Within r²SCAN, Zn3InAlN4 in P3m1 is found to have a net magnetic moment μ of 0.0 μB per atom.

pyrochlore yttrium ruthenate was studied in r²SCAN, where its bulk modulus B equals 208 GPa.

Within r²SCAN, Zr2Sb2O7 in P42/ncm is found to have a volume of 13 A^3/atom.

Within PBEsol, CoPd2Te2 in Ibam is found to have a G of 46 GPa and an elastic modulus (E) of 122 GPa.

BaScCo3 in P3m1 was studied in r²SCAN (remark: the magnetic order is undecided), where its net magnetic moment μ equals 0.8 μB per atom.

Ni11S24 in P2/m was studied in r²SCAN, where its calculated density equals 4.23 g/cm3, its formation energy with respect to competing phases equals 20 meV atom⁻¹, its E_coh per atom equals 3.87 eV atom⁻¹ and its DOS at EF equals 0.12 per eV per atom.

Rb2AuBi in Cmcm was studied in r²SCAN, where its calculated density equals 6.01 g/cm3, its formation energy with respect to competing phases equals -35 meV atom⁻¹ and its E_coh per atom equals 2.31 eV atom⁻¹.

Within PBEsol, A15 Cr3Ge is found to have a G of 145 GPa and an elastic modulus (E) of 365 GPa.

CaSc2Ni in P2_1/m was studied in r²SCAN, where its heat of formation equals -0.2 eV atom⁻¹.

TiW2Ni in Pmm2 was studied in r²SCAN (remark: the magnetic order is undecided), where its largest atomic magnetic moment equals 0.27 μ_B, its spontaneous magnetization equals 0.00 T, its magnitude of the spin polarization at the Fermi level equals 0.00 % and its energy of the lowest non-ferromagnetic order relative to the ferromagnetic state equals 0.0 meV per magnetic atom.

La2Cu2O5 in P2/c was studied in r2SCAN+U, where its energy of the lowest non-altermagnetic order relative to the lowest altermagnetic order equals -6.3 meV per magnetic atom.

Within r²SCAN, Cu4Si3 in R-3m is found to have a calculated density of 5.76 g/cm3, a formation energy with respect to competing phases of 145 meV atom⁻¹, an E_coh per atom of 4.14 eV atom⁻¹ and a DOS at EF of 0.20 per eV per atom.

CaMnO2 in Amm2 was studied in r²SCAN, where its heat of formation equals -2.5 eV atom⁻¹.

Within r²SCAN, Rb5ZnGeBr3 in P-62m is found to have a calculated density of 2.73 g/cm3, a formation energy with respect to competing phases of 191 meV atom⁻¹ and an E_coh per atom of 2.38 eV atom⁻¹.

Within r2SCAN+rVV10, ScAlP in I4/mmm is found to have a calculated density of 2.76 g/cm3, a formation energy with respect to competing phases of 334 meV atom⁻¹, an E_coh per atom of 4.64 eV atom⁻¹ and a DOS at EF of 0.37 per eV per atom.

Zr3Nb2Sn2Si in Cmcm was studied in r²SCAN, where its G equals 69 GPa and its elastic modulus (E) equals 176 GPa.